DFT results

At the HSE06 level, ordered K₀.₅Rb₁.₅PdH₂ [Amm2] shows a calculated smallest direct gap of 1.910 eV. At the TASK level, ZnSiPSb [Cc] (under biaxial strain of +1.5% in the (001) plane, other dimensions fixed) shows a calculated smallest direct gap of 1.472 eV. At the HSE12 level, Ge2Sn4Se5Te [P3m1] (-0.5% biaxial strain in the (11-20) plane) shows a calculated smallest direct gap of 0.571 eV. According to DD-RSH-CAM, Cs₂SeF₂Cl₄ [I4/mmm] (under uniaxial strain of +2.25% in the [110] direction) has a calculated smallest direct gap of 5.250 eV.